[GGA-PBEsol] Fe2GaPd8 (C2/m): electronic density of states near the Fermi level (within about 0.4 eV) = 0.757 states/eV per atom, near-EF spin polarization = -41.03 %, maximum local spin moment = 3.139 Bohr magnetons
[optPBE-vdW] Cu3O4Sn (Pc): electronic density of states near the Fermi level (within about 0.4 eV) = 0.518 states/eV per atom, near-EF spin polarization = -28.46 %, maximum local spin moment = 0.325 Bohr magnetons